Simulation summary

Q: What does PBE0-D3(BJ) give for the gas-phase reaction ZrCp2Me2 + H2O → ZrCpMe2(OH) + CpH?
A: The magnitude of the imaginary frequency at the transition state is 997 cm⁻¹, the r‡(O···H), breaking is 1.327 Å, the r‡(Zr···C), breaking is 3.752 Å, the C···H separation in the TS structure for the nascent bond is 1.317 Å and the Zr···O separation in the TS structure for the nascent bond is 2.100 Å.

Q: What does BEEF-vdW on rev-vdW-DF2 geometries give for an ordered monolayer of the carboxylic acid C7H6O2 (R-COOH → RCOO* + ½ H2, R = phenyl) on bare Cu(100) surface (coverage 3.94 molecules nm⁻², 2 per surface cell) (remark: not checked against measurements)?
A: The ΔE_rxn per molecule (vs uncoated surface + gas, negative if favourable) is -0.90 eV and the work function of the unfunctionalized surface is 4.77 eV.

Task: estimate the PBE0-D3(BJ)/SMD//B3LYP-D4 result for the aqueous cleavage of the Ge-H bond of GeH(GeH3)2-H (a cluster model of germanium) by acid hydrolysis with H3O⁺ (1 M etchant, +3 explicit H2O, direct reaction, no adduct formed) (remark: this method missed its lab check; ωB97M-V's barriers for Ge and SiGe are far above those from measured etch rates).
Answer: effective activation Gibbs energy at 25 °C (maximum rise above the lowest preceding minimum, reactants included) 136.7 kJ mol⁻¹ and log10 k (Eyring, per bond, k in s⁻¹, 25 °C, 1 M etchant) -11.1

Q: What does DFT-r2SCAN give for a pair made of H at an interstitial site and N at an interstitial site in monoclinic hafnium dioxide (P21/c, monoclinic) (charge 0, C1 symmetry, local vibrational mode: the 2nd highest of 4, a bend or wag of H across its bond to N)?
A: The harmonic frequency is 1460 cm⁻¹, the harmonic frequency with the defect's H replaced by D is 1077 cm⁻¹, the harmonic vibrational frequency with the defect's ¹⁴N replaced by ¹⁵N is 1457 cm⁻¹ and the harmonic vibrational frequency with ¹⁸O substituted for ¹⁶O at an O site 1.48 Å from the defect N atom is 1457 cm⁻¹.

Q: What does r2SCAN+rVV10 give for tetragonal P42/nmc Hf0.5Zr0.5O2 with Si substituting 6.25% of the cations (-3% biaxial strain relative to the polar phase's (111) plane, lowest-energy orientation for this phase, one Hf15Zr15Si2O64 SQS cell) (remark: the tetragonal cell is distorted, and is tetragonal only on average)?
A: The mean Bader net atomic charge on silicon is 3.31 e, the mean Bader net atomic charge on hafnium is 2.73 e, the mean Bader net atomic charge on zirconium is 2.69 e and the mean Bader net atomic charge on oxygen is -1.37 e.

Q: What does RPBE on rescaled r2SCAN geometries give for a free-standing (100) slab, 1.14 nm thick, of metallic rhodium (Fm-3m, cubic) (6-atomic-layer slab, ordered H adsorption on the top side at a coverage of 6.9 × 10¹⁴ atoms/cm², conduction along [011] at 300 K) (remark: not checked against measurements)?
A: The ballistic conductance per unit width G/W is 20.3 G₀/nm, the ballistic conductance per unit area is 1.36 ×10¹⁵ S/m², the specific ballistic conductance (G/A) divided by its bulk value is 0.603, the relative conductivity σ/σ_bulk (constant-τ approximation, same τ for both) is 0.424 and the ballistic conductance relative to the clean film along the same crystal direction is 0.756.

Q: What does r2SCAN+rVV10 give for tetragonal (P42/nmc) Hf0.5Zr0.5O2 with Ti on 6.25% of the cation sites (clamped to the polar phase's (111) plane at +1% biaxial strain, in its own lowest orientation, one quasi-random Hf15Zr15Ti2O64 cell) (remark: not checked against measurements)?
A: The calculated E_gap (counting any defect levels) is 3.8 eV.

Q: What does optB88-vdW//r2SCAN+rVV10 give for the reaction N-H* + Mo(NtBu)2(NMe2)2 → N-Mo(NtBu)2(NMe2)* + HNMe2 (Mo(NtBu)2(NMe2)2 = bis(tert-butylimido)bis(dimethylamido)molybdenum) at a full inhibitor layer of acetylacetone (enol) (bound by Hacac + NH2* → C5H7O2* + NH3; 3.4 per nm²), less one molecule per cell, on amorphous Si3N4 with 4.3 NH2 and 4.3 NH per nm² (1.16 nm² cell) (remark: not checked against measurements; crowded by its periodic images; from a constrained structure, not a true saddle; its edge-sharing tetrahedra may be unusually reactive; one patch of a glass that a learned potential made; the slab has a lower form)?
A: The transition-state energy relative to the adsorbed state is 3.35 eV.